Simulation summary

[r2SCAN+U+rVV10] Rb6Mn3Br14 (space group P3): volume per atom = 36 Å³ per atom
[r2SCAN+rVV10] Ba12Pt5As (space group C2/m): volume per atom = 46 Å³ per atom
[DFT-r2SCAN] SrAuZn11 (space group C2/m): volume per atom = 16 Å³ per atom
[DFT-r2SCAN] Mg5AgAu2 (space group Pbam): volume per atom = 18 Å³ per atom
[DFT-r2SCAN] Ta2W (space group I4/mmm): volume per atom = 17 Å³ per atom
[DFT-r2SCAN] TiCoNiSn (space group F-43m): volume per atom = 14 Å³ per atom
[DFT-r2SCAN] LaIr3Ga2 (space group P6/mmm): volume per atom = 18 Å³ per atom
[DFT-r2SCAN] Sc5In2Te2 (space group Cmce): volume per atom = 24 Å³ per atom
[r2SCAN+rVV10] Ca12As5N2 (space group C2/m): volume per atom = 27 Å³ per atom
[r2SCAN+U] Rb2GaPu3O12 (space group C2/m): volume per atom = 17 Å³ per atom
[DFT-r2SCAN] LiIrCdH6 (space group F-43m): volume per atom = 9 Å³ per atom
[r2SCAN+rVV10] PoBr (space group C2/m): volume per atom = 35 Å³ per atom
[r2SCAN+rVV10] ErBr3 (space group C2/m): volume per atom = 33 Å³ per atom
[DFT-r2SCAN] Mg2Ru2In (space group Cmmm): volume per atom = 18 Å³ per atom
[r2SCAN+rVV10] Ba3La3MgTe8 (space group R-3m): volume per atom = 39 Å³ per atom
[r2SCAN+rVV10] ordered MnTe0.5Se1.5 (space group P-3m1): volume per atom = 22 Å³ per atom
[r2SCAN+rVV10] C19H14Cl3N2ORh (space group P-1): volume per atom = 11 Å³ per atom
[DFT-r2SCAN] Ca2Y2Au3 (space group R-3m): volume per atom = 26 Å³ per atom
[r2SCAN+rVV10] KMgCrTe3 (space group P21/m): volume per atom = 31 Å³ per atom
[DFT-r2SCAN] Ti4NbRh3 (space group P4/mmm): volume per atom = 15 Å³ per atom
[r2SCAN+rVV10] C15H17F2NO (space group P-1): volume per atom = 8 Å³ per atom
[DFT-r2SCAN] HfIrZn (space group Cmcm): volume per atom = 17 Å³ per atom
[DFT-r2SCAN] Nb2Ru3Sn2 (space group R3m): volume per atom = 18 Å³ per atom
[DFT-r2SCAN] DyRh2Ge2 (space group I4/mmm): volume per atom = 17 Å³ per atom